Calculated properties

[RPBE//rev-vdW-DF2] elementary step HCOOH* ⟶ CHOH* + O* on a Ru(0001) surface precovered with 1,5-cyclooctadiene at 1.3 nm⁻², 1.59 nm² cell, cod: 1,5-cyclooctadiene (remark: any barrier to entering the layer is left out): energy of the transition state relative to the gas-phase reactant = 0.83 eV
[r2SCAN+rVV10//rev-vdW-DF2] elementary step HCOOH* → HCOO* + H* on N(CH3)2-covered Mo(321) with 3.6 preadsorbed N(CH3)2 per nm², supercell area of 1.11 nm² (remark: the same calculation in rev-vdW-DF2 missed its lab check on clean surfaces' barriers; any barrier to entering the layer is left out): energy of the transition state relative to the gas-phase reactant = -1.29 eV
[rev-vdW-DF2] the reaction Rh(Me-amd)(CO)2* → Rh(Me-amd)(CO)* + CO* on Rh(111) precovered with 10.2 H per nm², 1.57 nm² cell, Me-amd: N,N'-dimethylacetamidinate (remark: this method missed its lab check on clean surfaces' barriers): energy of the transition state relative to the gas-phase reactant = -3.15 eV, energy of the transition state less that on the clean surface, both relative to the gas = 0.22 eV
[rev-vdW-DF2] the reaction WF6* → WF5* + F* on Si-terminated tetragonal WSi2(112) precovered with 6.4 Cl per nm², 1.24 nm² cell (remark: this method missed its lab check on clean surfaces' barriers; the layer has a lower arrangement that the search missed; the surface itself rearranges; may include a further rebuilding of the surface): energy of the transition state relative to the gas-phase reactant = 0.31 eV